DFT results

DD-r2SCAN + one-dimensional multiphonon theory with HSE06 coupling predicts that B substituting for Si complexed with C substituting for Si in β-Si3N4 (total spin moment of 1 μB in the 0 charge state and 0 μB in the -1 charge state, with a metastable structure in the 0 charge state) (remark: the pair isn't bound at some charges; from an extrapolated curve; near or past the s-wave limit, so it only shows fast capture; such values missed their lab check badly, and real capture can be far faster) has a direct multiphonon capture cross-section at 300 K (hole capture at charge -1) of 4.5e-14 cm².
r2SCAN+rVV10 gives an individual Au adatom on Ag(111) at +3% (tensile) in-plane biaxial strain (remark: this method missed its lab check on metal adatoms) an adsorption energy from the free atom (negative if bound) of -3.195 eV.
r2SCAN meta-GGA gives an O atom (bonded to 1 In and 2 Ga; 2.55 Å from the defect) at an O vacancy holding one H (charge -1; as H on metal; the missing O was bonded to 3 Ga; nearest metals Ga at 1.6 Å, Ga at 2.1 Å, Ga at 2.9 Å, In at 3.1 Å and In at 3.4 Å) in a-In-Ga-O (cation ratio In:Ga = 1:2) (remark: such values missed their lab check; a learned potential made the glass; metals trap two of the electrons, and in HSE06 such forms are almost never as stable as charge +1; includes a lasting rearrangement of the glass) a quadrupole coupling C_Q of ¹⁷O of 5.57 MHz and a field-gradient asymmetry η of 0.74.
RPBE//rev-vdW-DF2 predicts that H2 adsorbed on the mixed aluminum/scandium-terminated (111) face of Al3Sc already covered with 4.3 N(CH3)2 species per square nanometer (supercell area of 1.16 nm²) (remark: the same calculation in rev-vdW-DF2 missed its lab check on clean surfaces; it binds differently on the clean surface) has a change in adsorption energy from the clean surface (positive if weaker) of 0.00 eV.